Computed values

harmonic transition-state theory on RPBE//rev-vdW-DF2 gives ring-opening reaction of cyclo[C(O)CHCHCHCHCH]* to adsorbed CHCHCHCHCHCO over Rh(100) a log10 of the forward rate constant in s⁻¹ at 200 °C of 5.1, a log10 of the forward rate constant in s⁻¹ at 300 °C of 6.5, a log10 of the forward rate constant in s⁻¹ at 400 °C of 7.5 and a log₁₀ of the backward rate constant k_b (s⁻¹) at 300 °C of 9.3.

r2SCAN gives Au interstitial migration in rock-salt magnesium monoxide (path: the lowest for long-range travel, charge -1) (remark: a rival form or path lies close; not checked against measurements) a migration barrier at a hydrostatic volumetric strain of -1.5% of 1.011 eV, a migration barrier at a hydrostatic volumetric strain of +1.5% of 0.971 eV, an activation energy for migration in the most favorable orientation, (001) biaxial strain of -2% of 0.879 eV, an activation energy for migration in the most favorable orientation, (001) biaxial strain of +2% of 0.828 eV, a lowest migration barrier over all orientations with uniaxial stress along [110] giving -1% strain of 1.011 eV and a lowest migration barrier over all orientations with uniaxial stress along [110] giving +1% strain of 0.886 eV.

rev-vdW-DF2 gives the band of the torsion of OH bonded to Si (2 modes per cell) at the reacting site before the step Zr-O-H* + HfCl4 → Zr-O-HfCl3* + HCl (earlier: ZrCl4 binds at O-H and loses Cl as HCl, then H2O replaces the grafted group's Cl with OH, releasing HCl (three times)) on α-cristobalite SiO2(101) with 4.9 single silanols per nm² (1.6 nm² cell) (remark: not checked against measurements) an IR intensity per cell from the dynamic dipole normal to the surface of 20 km/mol.

r2SCAN+rVV10 predicts that the ligand transfer F* + Hhfac → hfac* + HF, which hands hfac to a top Hf atom (originally bonded to 5 F and 1 O) on amorphous HfO2 (6.7 F nm⁻²) (1.19 nm^2 surface supercell) (remark: not checked against measurements; one patch of a glass that a learned potential made; the surface is metastable, as it has a lower form) has an energy of the lowest-energy bound state located relative to the separated reactants of -1.66 eV and a ΔE (most strongly bound state found → separated products) of 1.21 eV.

rev-vdW-DF2 predicts that the SiF4* → SiF3* + F* elementary reaction on Si-terminated ZrSi2 ((021) facet, axes c < a < b) (remark: DFT didn't follow the whole path) has a r(F···Si) of the scissile bond in the transition structure of 1.73 Å, a magnitude of the imaginary frequency at the transition state in the rigid-slab approximation of 54 cm-1, a q_ads(TS), net Bader charge of -0.45 e and a ZPE correction to E_a,fwd of -0.04 eV.

r2SCAN predicts that an H atom (of a hydroxyl; nearest O at 0.972 and 2.34 Å; its O has Ga at 1.93 Å (which has 5 O), Zn at 1.98 Å (4 O), Zn at 2.31 Å (5 O)) at interstitial H (charge -1; as a hydroxyl; nearest metals Zn at 2.4 Å, Ga at 2.4 Å, Zn at 2.4 Å, Zn at 2.6 Å and Ga at 3.2 Å) in amorphous Ga-Zn-O with Ga:Zn = 1:1 (remark: such values missed their lab check, which had only other elements; a learned potential made the glass; metals trap two of the electrons; includes a lasting rearrangement of the glass) has a ²H quadrupole coupling constant C_Q of 0.277 MHz and an EFG asymmetry parameter η of 0.05.

r2SCAN predicts that V_O defect in amorphous In-Sn-Zn oxide, In/Sn/Zn = 3/1/2 (22 electron-trapping sites sampled, Fermi level at the CBM) (remark: a learned potential made the glass; not checked against measurements) has a share of sites most stable in charge state +2 of 100 %.

r2SCAN on HSE06 geometries gives the (Mg(Al) + N(O)) complex in θ-aluminum(III) oxide (charge +1, spin 1/2, on the O site with 3 Al at a mean 1.83 Å and the Al site with 6 O at a mean 1.93 Å, about C1 symmetry, nucleus: O with 3 Al at 1.76 to 1.88 Å, 2.56 Å from the atom with the most spin) (remark: in a test radical the isotropic part was over 25% off the all-electron value) an isotropic ¹⁷O hyperfine constant A_iso of -9.38 MHz and a ¹⁷O anisotropic HFCC A_aniso (A∥ = A_iso + 2A_aniso) of -5.30 MHz.

r2SCAN on HSE06 geometries gives the (Zr(Y) + V(O)) complex in C-type yttrium sesquioxide (charge 0, spin 1/2, on the Y site with 6 O at a mean 2.28 Å, about C1 symmetry, nucleus: O with 1 Zr at 2.09 Å and 3 Y at 2.28 to 2.34 Å, 2.09 Å from the atom with the most spin) a quadrupolar coupling constant χ of oxygen-17 of -0.82 MHz and an integrated spin magnetization in the atom's Voronoi volume of 0.043 electrons.

BEEF-vdW on rev-vdW-DF2 geometries predicts that an ordered monolayer of the silanetriol C7H10O3Si (O-H* + R-Si(OH)3 → O-Si(OH)2R* + H2O, R = benzyl) on β-Si3N4(0001) surface bearing 6.0 OH and 6.0 NH per square nanometer (molecules packed at 4 per nm², 2 to a cell) (remark: not checked against measurements; the silanes aren't cross-linked; the uncoated surface has a lower, rebuilt form) has a ΔE_rxn per molecule (vs uncoated surface + gas, negative if favourable) of -0.46 eV.

PBEsol on HSE06 geometries predicts that the (Li(Al) + Mg(Al)) complex in wurtzite aluminium nitride (charge 0, spin 3/2, about Cs symmetry, nucleus: N with 2 Al at 1.86 Å, 1 Li at 1.97 Å and 1 Mg at 2.08 Å, with the most spin) has a ¹⁴N isotropic hyperfine coupling constant of 4.49 MHz, a nitrogen-14 anisotropic hyperfine parameter (A∥ − a)/2 of 8.04 MHz, a quadrupolar coupling constant C_Q for nitrogen-14 of 3.93 MHz and an integrated spin magnetization in the atom's Voronoi volume of 0.640 electrons.

HSE06 gives the (Ca(Ga) + V(O)) complex in beta-gallium sesquioxide (O site with 3 Ga neighbours at a mean 1.91 Å and Ga site with 6 O neighbours at a mean 2.00 Å, magnetic moment 0 μ_B at q = +1 and 1 μ_B at q = 0) (remark: one charge is never the lowest (negative U); one vibration describes it poorly; from an extrapolated curve; such values missed their lab check) a Huang–Rhys factor in charge state 0, starting from the geometry of charge state +1 of 88.

HSE06 on r2SCAN geometries gives an In atom (neighbours O at 2.07, 2.09, 2.14, 2.24 and 2.28 Å; nearest metal In at 3.23 Å; 2.23 Å from the defect) at an O vacancy with one H 3.5 Å away (charge 0; as H on metal; the missing O was bonded to 1 In, 1 Ga and 2 Zn; the metals nearest to the vacant site are In at 1.7 Å, In at 2.2 Å, In at 2.3 Å, Zn at 2.9 Å and Ga at 3.4 Å) in amorphous In-Ga-Zn oxide (In:Ga:Zn = 4:2:3) (remark: not checked against measurements; a learned potential made the glass; this method's Ga and In couplings were 30 to 70% too small in two measured radicals; the isotropic part lacks core polarization; this form is never the stable one in HSE06) an isotropic part of the ¹¹⁵In hyperfine tensor of 64.1 MHz, a ¹¹⁵In A-tensor principal value (smallest by absolute value) of 51.6 MHz, a principal value of A(¹¹⁵In) with the second-largest magnitude of 53.6 MHz and a strongest principal hyperfine coupling to the indium-115 nucleus of 87.1 MHz.

r2SCAN gives a Zn atom (bonded to 4 O; 3.68 Å from the defect) at an O vacancy holding one H (charge -1; as H on metal; the missing O was bonded to 1 Ga and 3 Zn; nearest metals Ga at 1.6 Å, Zn at 1.7 Å, Zn at 2.1 Å, Zn at 2.2 Å and Zn at 3.0 Å) in amorphous Ga-Zn-O with Ga:Zn = 1:5 (remark: such values missed their lab check; a learned potential made the glass; it may ionize in a larger cell; metals trap two of the electrons, and in HSE06 such forms are almost never as stable as charge +1) a ⁶⁷Zn quadrupole coupling constant (C_Q) of 16.6 MHz and an EFG asymmetry parameter η of 0.62.

rev-vdW-DF2 predicts that the band of the symmetric Si-Cl stretch of Cl bonded to Si (mixed with the skeletal bend at Si bonded to Cl, two O and Si; one mode per cell) at the reacting site after the step O-H* + O-Si(SiCl3)Cl2* → (O)2Si(SiCl3)Cl* + HCl (earlier: Si2Cl6 binds at O-H and loses Cl as HCl; SiCl3 = trichlorosilyl) on a-InGaZnO4 (6.9 OH/nm²) (supercell cross-section 1.2 nm²) (remark: not checked against measurements; one small patch, and a learned potential made the glass; the product may have lower forms; less sure, as it couples to atoms that were held) has an IR intensity per cell from the dynamic dipole normal to the surface of 24 km/mol.

HSE06 gives Zn(La) in A-lanthanum sesquioxide (charge +1, spin 1, about Cs symmetry, nucleus: O with 5 La at 2.70 to 2.78 Å and 4 O at 2.95 to 3.11 Å, with the most spin, mean of 2 alike) (remark: a lower, rearranged state exists) a ¹⁷O principal hyperfine coupling constant (smallest in magnitude) of 42.7 MHz, a ¹⁷O principal hyperfine coupling constant (middle by magnitude) of 43.1 MHz, a largest-magnitude principal value of the ¹⁷O hyperfine tensor of -145 MHz and an A_iso^core(¹⁷O) of 54.0 MHz.